Calculated properties

According to r2SCAN molecular dynamics, the recoil ejection of Hf from the surface of monoclinic HfO2(-111), initially bare, with O replaced by 2 Br at 3.1 per nm² (kick along the outward normal to the Hf atom, which has 5 Hf-O and 2 Hf-Br bonds to the surface and lies 2.43 Å below the highest atom, 1.31 nm² cell at 0 K, one trajectory after a recoil of 18.24 eV, the departing fragment being the kicked atoms with any ligands that hung on them, less any that have broken away) (remark: may be off, as the trajectory didn't conserve energy well) has a maximum decelerating force on the outgoing fragment of 8.99 eV/Å and a Δz at F_max for the departing fragment of 1.02 Å. At the r2SCAN molecular dynamics level, the recoil ejection of F from the surface of Si(100)(2×1) with H–Si–Si–H dimers after taking up 2.5 × 10¹⁴ HF/cm² (kick along the outward normal to the F atom, which has 1 F-Si bond to the surface and is outermost, 1.18 nm² cell at 0 K, one trajectory after a recoil of 5.077 eV, the departing fragment being the kicked atoms with any ligands that hung on them, less any that have broken away) (remark: may be off, as the trajectory didn't conserve energy well) shows a maximum decelerating force on the outgoing fragment of 4.32 eV/Å and a Δz at F_max for the departing fragment of 1.45 Å. According to r2SCAN molecular dynamics, the recoil ejection of Zn(OH2) from the surface of a-InGaZnO4 with OH (reconstructed) + 5.2 HF nm⁻² (kick along the outward normal to the group Zn(OH2) as a whole, which has 2 Zn-O and 2 Zn-F bonds to the surface and whose Zn lies 2.09 Å below the highest atom, 1.16 nm² cell at 0 K, one trajectory after a recoil of 14.45 eV, the departing fragment being the kicked atoms with any ligands that hung on them, less any that have broken away) (remark: may be off, as the trajectory didn't conserve energy well; a learned potential made the glass) has a maximum decelerating force on the outgoing fragment of 5.57 eV/Å and a Δz at F_max for the departing fragment of 2.21 Å.